{"compound": "In-Zn-O in the amorphous phase (In:Zn at. ratio 1:3)", "system": "O atom (bonded to 2 In and 1 Zn; to 2 In and 2 Zn without the defect; 2.30 Å from the defect) at an O vacancy holding two H (charge +2; as one H on metal and a hydroxyl; the missing O was bonded to 3 In and 1 Zn; nearest metals Zn at 2.1 Å, In at 2.1 Å, In at 2.2 Å, In at 2.7 Å and Zn at 2.8 Å)", "method": "LAK on r²SCAN geometries", "remark": "such values missed their lab check; a learned potential made the glass; the sign means little, as η is near 1", "C_Q (e²qQ/h) of ¹⁷O [MHz]": 2.46}
{"compound": "oxygen vacancy near the a-Al2O3/a-InGaZnO4 interface", "system": "0.6 Å into the amorphous Al2O3 from interface 1, total charge +1, reaction: H in the O vacancy → the vacancy + H on a nearby anion", "method": "HISS + transition-state theory with a kT/h prefactor", "remark": "one path at one site in one model; may include a change elsewhere in the stack; not checked against measurements", "log10(k_f/s⁻¹) with zero-point energy correction at 125 °C": -6.3, "log10(k_f/s⁻¹) with zero-point energy correction at 400 °C": 1.8}
{"compound": "(101) face of low cristobalite (SiO2) bearing 4.9 F atoms per nm²", "system": "etch step (*O)2SiF2 + COF2(g) → (*O)SiF3 + *OCOF (COF2 breaking the Si-O back bond; once the site has reacted with 1 HF), 1.63 nm² cell", "method": "r²SCAN+rVV10", "μ_⊥(products adsorbed) − μ_⊥(initial surface) per cell, positive toward the vacuum [e Å]": -0.04}
{"compound": "interstitial H in amorphous Ga-Zn oxide (Ga:Zn = 2:1)", "system": "168-atom sample no. 2", "method": "HISS + transition-state theory with r²SCAN prefactors", "remark": "a learned potential made the glass; the activation energy is too high, to judge by measurements", "log10 D (cm²/s) at 100 °C, q = +1": -16.7, "log10 D (cm²/s) at 200 °C, q = +1": -13.6, "log10 D (cm²/s) at 300 °C, q = +1": -11.6, "log10 D (cm²/s) at 400 °C, q = +1": -10.2}
{"compound": "NiSi", "space_group": "Pnma", "system": "free-standing 0.57 nm diameter [001] nanowire, 12 atoms per repeat, as Ni6Si6", "method": "r2SCAN", "remark": "partly reconstructed from the ideal cut; magnetic here, unlike the bulk, perhaps spuriously", "average relaxation-induced bond strain with respect to the ideal as-cut geometry [%]": -3.4, "maximum wire width measured from nucleus to nucleus [Å]": 4.8}
{"compound": "Mg/GaSe monolayer with one upper-face Se monovacancy (one Mg atom, no substrate)", "system": "where it lands from above, in a periodic sheet of 63 atoms", "method": "HSE06+rVV10 on r²SCAN+rVV10 geometries", "HOMO level, with the atom-side vacuum level as zero [eV]": -5.06, "energy of the lowest unoccupied state referenced to the atom-side vacuum level [eV]": -3.69}
{"compound": "In-Zn-O in the amorphous phase (In:Zn at. ratio 1:5)", "system": "H atom (of a hydroxyl; nearest O at 0.973 and 2.60 Å; its O has Zn at 2.07 Å (which has 4 O), Zn at 2.08 Å (4 O), In at 2.30 Å (5 O); H at 1.82 Å) at an O vacancy holding two H (charge +2; as one H on metal and a hydroxyl; the missing O was bonded to 3 In; nearest metals In at 2.1 Å, In at 2.2 Å, In at 2.9 Å, Zn at 3.5 Å and In at 3.6 Å)", "method": "r2SCAN", "remark": "such values missed their lab check, which had only other elements; a learned potential made the glass", "C_Q(²H) [MHz]": 0.279, "η_Q": 0.02}
{"compound": "niobium (Nb)", "space_group": "Im-3m, No. 229", "system": "sulfur in an interstitial position", "method": "RPBE + defect scattering theory", "specific residual resistivity (dilute limit) [μΩ cm per at.%]": 7.67}
{"compound": "Si(001)-(2×1):Cl surface, apart from the reacting sites", "system": "reaction SiH2Cl2(g) → SiH2Cl* + Cl* (dissociative adsorption) at the two atoms of one dimer (bare Si and bare Si), 2.36 nm² cell", "method": "transition-state theory on HSE06-D3(BJ)//r²SCAN+rVV10 with a ωB97M-V cluster correction", "remark": "r2SCAN+rVV10 missed its lab check on barriers", "log10 k (s⁻¹) for barrier crossing from the adsorbed state, 800 °C": 11.2, "log10 k (s⁻¹) for barrier crossing from the adsorbed state, 1000 °C": 11.3}
{"compound": "gas-phase negative ion formation via e⁻ + TaCl5(CO) → TaCl4(CO)⁻ + Cl", "method": "r²SCAN-D4//ωB97X-D3(BJ)", "remark": "not checked against measurements", "thermodynamic threshold energy at 0 K [eV]": 0.71}
{"compound": "bare (0001) surface of α-Al2O3", "system": "ordered monolayer of the sulfonic acid C6H6O3S (R-SO3H → RSO3* + H*, R = phenyl, H* on a surface anion)", "method": "BEEF-vdW on rev-vdW-DF2 geometries", "remark": "not checked against measurements; a small difference, which magnifies errors; at one density or more, includes a rearrangement of the surface", "grafting energy per additional molecule between grafting densities of 3.41 and 5.11 nm⁻² (negative = favourable) [eV]": -0.5}
{"compound": "breakup of the gaseous Cu(PF3)⁺ ion into a singly charged copper cation and neutral PF3", "method": "ωB97M-V//ωB97X-D3(BJ)", "remark": "not checked against measurements", "dissociation energy at 0 K [eV]": 1.60}
{"compound": "aluminum (Al)", "space_group": "Fm-3m, No. 225", "system": "boron in an interstitial position, under 1 bar each of B2H6 and H2, if no compound forms", "method": "PBEsol on rescaled r²SCAN geometries", "remark": "the same calculation in r2SCAN missed its lab check on heats of solution; beyond the dilute limit, so only a formal value", "log₁₀ solubility of B (B/host atomic ratio) at 800 °C": -1.2}
{"compound": "two-atom system of uncharged Sc and Ir in free space", "system": "lowest electronic state found, spin-unrestricted", "method": "scalar-relativistic ωB97M-V", "remark": "unlike r2SCAN's", "N↑ − N↓ at 0.3 Å separation": 2}
{"compound": "CrO2H2 → CrO2H + H (gas phase)", "method": "B2GP-PLYP-D3(BJ)//ωB97X-D3(BJ)", "remark": "not checked against measurements; the double hybrid and the other functionals disagree; spin-contaminated", "bond dissociation energy D_0 [eV]": 4.46}
{"compound": "clean monoclinic HfO2(001)", "system": "ordered monolayer of the amine C12H27N (R-NH2 → RNH2*, R = dodecyl), 2.53 molecules per nm², 2 per cell", "method": "rev-vdW-DF2", "remark": "this kind of calculation missed its lab check; such tilts were far too large; includes a rearrangement of the surface", "average angle between the molecular tails and the surface normal [deg]": 65}
{"compound": "SiMe4 adsorbed on Si0.5Ge0.5(100)-(2×1), with one Cl on each dimer atom", "system": "coverage 0.82 per nm², intact", "method": "rev-vdW-DF2//r²SCAN+rVV10", "remark": "not checked against measurements; one random arrangement of the alloy", "binding energy to the surface (negative if bound) [eV]": -0.26}
{"compound": "sulfur atom bound to the bare copper(111) surface", "system": "coverage 1.14 per nm²", "method": "r²SCAN+rVV10", "deformation energy of the substrate [eV]": 0.11, "interaction energy between the deformed adsorbate and the deformed surface [eV]": -4.84, "nonlocal correlation contribution to the adsorption energy (dispersion) [eV]": -0.18, "ΔZPE_ads [eV]": 0.04, "ω_max of the adsorbate (harmonic) [cm-1]": 376}
{"compound": "SiClF* → SiCl* + F* on Si-terminated C54-TiSi2(111) (17.6 preadsorbed Si/nm²)", "system": "1.36 nm² cell", "method": "RPBE//rev-vdW-DF2", "remark": "the surface itself rearranges; the layer rearranges into a lower form than its reference; an adsorbed state may be short-lived; the layer has a lower arrangement that the search missed; the search may have missed a lower arrangement of the layer", "E_a of the reverse step, with the products adsorbed apart as the reference [eV]": 0.82}
{"compound": "vacancy-compensated Pb-doped Pca2₁ ZrO2, Pb on 3.12% of cation sites and vacancies on 1.56% of O sites", "system": "stress-free, one quasi-random Zr31PbO63 cell", "method": "r2SCAN", "remark": "not checked against measurements", "arithmetic mean of the Voigt and Reuss bulk moduli [GPa]": 192, "shear modulus (Voigt–Reuss–Hill average) [GPa]": 100}
{"compound": "gas-phase reaction Si(nBu)(OMe)3 → SiH(OMe)3 + C4H8", "system": "C4H8: 1-butene", "method": "r²SCAN-D4//PBE0-D3(BJ)", "remark": "not checked against measurements", "enthalpy of activation at 298 K (one step) [kJ/mol]": 299.7}
{"compound": "ZnO (wurtzite)", "system": "(0001) film at +1% biaxial strain", "method": "r²SCAN+rVV10", "Bader charge of Zn (average) [e]": 1.29, "Bader charge of O (average) [e]": -1.29}
{"compound": "tetragonal barium titanate", "system": "hydrogen in an interstitial position, with the pure elements as reservoirs", "method": "r²SCAN with HSE06 band edges", "remark": "the perfect host is probably unstable at 0 K; a lower state may be missing; not checked against measurements", "formation energy ΔE_f with the Fermi level at the center of the bandgap [eV]": -0.47, "stable charge state q at midgap E_F [e]": 1}
{"compound": "4H-SiC", "space_group": "P63mc", "system": "C on Si's site next to interstitial H, on the quasi-cubic site of Si, net spin 1 μB at charge 0 and 0 μB at charge -1", "method": "HSE06", "(-/0) thermodynamic transition level above the valence band edge [eV]": 2.61, "(-/0) thermodynamic transition level below the conduction band edge [eV]": 0.53}
{"compound": "Er-doped antipolar orthorhombic Pbca ZrO2 with 18.8% Er on the cation sites and 4.69% charge-compensating O vacancies on the O sites", "system": "stress-free, one quasi-random Zr26Er6O61 cell", "method": "r²SCAN+rVV10", "remark": "not checked against measurements; the polar phase is strongly distorted; a more distorted form of the stress-free polar phase is lower; the antipolar phase is strongly distorted; a more distorted form of the stress-free antipolar phase is lower", "energy relative to the polar orthorhombic Pca2_1 phase [meV per formula unit]": -9.3}
{"compound": "pristine Mo(110)", "system": "Mo(CO)6 adsorbed on a full inhibitor layer of trimethoxy(phenyl)silane (bound by SiPh(OMe)3 → SiC9H13O3* + ½ H2; 1.3 per nm²), 1.54 nm² cell", "method": "r²SCAN+rVV10", "remark": "not checked against measurements", "molecular ΔE_ads (negative for binding) [eV]": -0.73}
{"compound": "amorphous mixed oxide of indium, gallium and zinc in the atomic proportions 2:1:3", "system": "O atom (bonded to 1 Ga and 2 Zn; 3.12 Å from the defect) at an O vacancy holding one H (charge +1; as H on metal; the missing O was bonded to 1 In, 1 Ga and 2 Zn; nearest metals Ga at 1.8 Å, Zn at 2.0 Å, Zn at 2.4 Å, In at 2.6 Å and Zn at 3.5 Å)", "method": "HSE06 on r²SCAN geometries", "remark": "such values missed their lab check; a learned potential made the glass", "C_Q (e²qQ/h) of ¹⁷O [MHz]": -3.92}
{"compound": "amorphous mixed oxide of indium, gallium and zinc in the atomic proportions 2:2:1", "system": "O atom (bonded to 3 In and 1 Zn; 2.92 Å from the defect) at interstitial H (charge -1; as H on metal; nearest metals Ga at 1.8 Å, In at 1.9 Å, Ga at 2.8 Å, In at 3.1 Å and In at 3.3 Å)", "method": "r2SCAN", "remark": "not checked against measurements; a learned potential made the glass; usually not the lowest form at this charge; without the cell's charged background, about 0.2 eV higher per unit of positive charge; with the core hole its sign may differ", "initial-state O 1s core-level binding energy shift relative to the O average in the defect-free film [eV]": -0.74, "initial-state oxygen 1s core-electron binding energy minus that of the same atom without the defect [eV]": -0.27}
{"compound": "dissociation of adsorbed SiCl3F into SiCl2F* and Cl* on Si-terminated CoSi2(111)", "method": "r²SCAN+rVV10//rev-vdW-DF2", "remark": "not checked against measurements", "reaction energy with each species adsorbed separately [eV]": -0.98}
{"compound": "Fe2P-type Pt2Ge", "system": "r2SCAN structure", "method": "PBEsol + Boltzmann transport with a constant mean free path", "remark": "the same calculation in r2SCAN missed its lab check; the mean Hall coefficient's sign depends on the scattering that is assumed", "ordinary R_H at 295 K (H ∥ a, low-field limit, negative if electron-like) [×10⁻¹⁰ m³/C]": 5.75, "ordinary weak-field Hall coefficient at 295 K with the field along the c axis (negative for electron-like carriers) [×10⁻¹⁰ m³/C]": -2.56, "orientationally averaged weak-field ordinary Hall coefficient at 295 K [×10⁻¹⁰ m³/C]": 2.98}
{"compound": "ruthenium aluminide (RuAl)", "space_group": "Pm-3m, No. 221", "system": "diffusion of interstitial sulfur", "method": "RPBE on rescaled r²SCAN geometries", "remark": "not checked against measurements", "migration barrier for 3D diffusion without ZPE correction [eV]": 1.12, "E_m for 3D diffusion (incl. r2SCAN ZPE) [eV]": 1.09}
{"compound": "H3PO4-promoted Si–N bond cleavage by H2O in aqueous solution at a SiF-NH corner of the silicon nitride model cage Si4(NH)6 (H on the other corners)", "system": "3 further explicit waters, etchant at 1 mol/L, associative path", "method": "r²SCAN-D4/SMD//B3LYP-D4", "remark": "this method missed its lab check; ωB97M-V's Si-N barriers are far below those from measured etch rates", "Gibbs free energy barrier at 25 °C (largest rise from the reactants or any preceding minimum) [kJ/mol]": 21.8, "log10 of the reaction rate per bond in 1/s from the Eyring equation at 25 °C with 1 M etchant": 9.0}